r2SCAN gives Ca2ZrSnO6 [R3] a largest shear thickness coupling k2 of 6.2 %, a largest clamped film e31f of 1.13 C/m² and a largest harvesting figure of 6.2 GPa. r²SCAN+U gives BaCaFe4O8 [P-31m] (at 300 K) a lattice thermal conductivity of 2.6 W/(m K), an isotopically pure lattice thermal conductivity of 2.6 W/(m K), a lattice thermal conductivity in 100 nm grains of 2.1 W/(m K), a lattice thermal diffusivity of 1.1 mm²/s, an isochoric heat capacity of 2.33 MJ/(m³ K) and a heat capacity weighted anharmonic linewidth percent of frequency of 3.7. r²SCAN+rVV10 gives CdSnAsP [Cc] (at 300 K) a frequency below which heat is carried in 100 nm grains (50%) of 46 cm-1 and a frequency below which heat is carried in 100 nm grains (90%) of 111 cm-1. r2SCAN predicts that LaEr3S6 [P21/m] has a mean phonon frequency (La) of 112 cm-1, a mean phonon frequency (Er) of 105 cm-1 and a mean phonon frequency (S) of 234 cm-1. HSE06 + spin-orbit coupling gives holes in Rb2CuTaS4 [Fddd] a Seebeck coefficient at 300 K (doping 1e+18 per cm³) of 714 μV/K, a Seebeck coefficient at 300 K (doping 1e+19 per cm³) of 516 μV/K, a Seebeck coefficient at 300 K (doping 1e+20 per cm³) of 318 μV/K and a Seebeck coefficient at 300 K (doping 1e+21 per cm³) of 127 μV/K. r²SCAN+rVV10 and r²SCAN gives CuGaTeSe [Cc] an elastic constant (C46) of -0.8 GPa. r2SCAN predicts that Nd2SnS5 [Pbam] (at 300 K) has a lattice thermal conductivity within one 100 nm grain (a) of 1.5 W/(m K), a lattice thermal conductivity within one 100 nm grain (b) of 2.0 W/(m K) and a lattice thermal conductivity within one 100 nm grain (c) of 3.1 W/(m K). r²SCAN+rVV10 predicts that rock-salt BaSe has a highest phonon frequency of 175 cm-1, a highest longitudinal phonon frequency at gamma of 175 cm-1, a mean phonon frequency of 98 cm-1, a Debye temperature of the mean phonon frequency of 189 K, a widest phonon gap of 0 cm-1 and a zero point energy of 18.3 meV/atom. In experiments on it, the zone-centre LO phonon is 156 cm⁻¹. r²SCAN + spin-orbit coupling gives RuSbAs [Pmn21] (remark: The undoped crystal's own electrons and holes change the coefficient by 10 μV/K or more up to 10¹⁹ per cm³ at 600 K and up to 10²⁰ at 900 K, and the second set's often at heavier doping and lower temperature too. Those values hang on the gap, and on giving electrons and holes the same relaxation time. r2SCAN usually makes a gap too narrow. HSE06 gives these bands a gap of 0.72 eV) a undoped Seebeck coefficient (300 K) of 106 μV/K, a undoped Seebeck coefficient (600 K) of 64 μV/K and a undoped Seebeck coefficient (900 K) of 30 μV/K. r²SCAN + spin-orbit coupling gives holes in SbTeI [C2/m] (remark: The undoped crystal's own electrons and holes change the coefficient by 10 μV/K or more up to 10¹⁹ per cm³ at 900 K, and the second set's often at heavier doping and lower temperature too. Those values hang on the gap, and on giving electrons and holes the same relaxation time. r2SCAN usually makes a gap too narrow. HSE06 gives these bands a gap of 1.04 eV) a Seebeck coefficient at 900 K (doping 1e+18 per cm³) of 38 μV/K, a Seebeck coefficient at 900 K (doping 1e+19 per cm³) of 499 μV/K, a Seebeck coefficient at 900 K (doping 1e+20 per cm³) of 330 μV/K and a Seebeck coefficient at 900 K (doping 1e+21 per cm³) of 156 μV/K. r²SCAN + spin-orbit coupling gives holes in LaVO4 [P4/nbm] a Seebeck coefficient at 600 K (doping 1e+18 per cm³) of 843 μV/K, a Seebeck coefficient at 600 K (doping 1e+19 per cm³) of 645 μV/K, a Seebeck coefficient at 600 K (doping 1e+20 per cm³) of 446 μV/K and a Seebeck coefficient at 600 K (doping 1e+21 per cm³) of 250 μV/K. r²SCAN+rVV10 predicts that MgZnTeSe [R3m] (at 300 K) has a lattice thermal conductivity of 14 W/(m K), an isotopically pure lattice thermal conductivity of 14 W/(m K), a lattice thermal conductivity in 100 nm grains of 6.5 W/(m K), a lattice thermal diffusivity of 9.5 mm²/s, an isochoric heat capacity of 1.43 MJ/(m³ K) and a heat capacity weighted anharmonic linewidth percent of frequency of 0.87. HSE06 gives CaNiP4O12 [C2/c] an electronic permittivity of 2.52, a refractive index of 1.59, a birefringence of 0.026, a reflectance below the gap of 0.052 and an electronic polarisability of 18.3 Å³ per formula unit. r²SCAN + spin-orbit coupling gives LaMg3As3 [P63/mmc] (remark: The undoped crystal's own electrons and holes change the coefficient by 10 μV/K or more up to 10¹⁸ per cm³ at 900 K, and the second set's often at heavier doping and lower temperature too. Those values hang on the gap, and on giving electrons and holes the same relaxation time. r2SCAN usually makes a gap too narrow. HSE06 gives these bands a gap of 1.20 eV) a undoped conductivity over relaxation time (600 K) of 0.00051 ×10¹⁸ per Ω m s and a undoped conductivity over relaxation time (900 K) of 0.025 ×10¹⁸ per Ω m s. HSE06 predicts that CsLuS2 [P63/mmc] has an electronic permittivity of 4.60, a refractive index of 2.15, a birefringence of 0.091, a reflectance below the gap of 0.133 and an electronic polarisability of 14.2 Å³ per formula unit. HSE06 + spin-orbit coupling gives BaSrGe [Pnma] a undoped conductivity over relaxation time (c, 300 K) of 0.00040 ×10¹⁸ per Ω m s, a undoped conductivity over relaxation time (c, 600 K) of 0.037 ×10¹⁸ per Ω m s and a undoped conductivity over relaxation time (c, 900 K) of 0.23 ×10¹⁸ per Ω m s.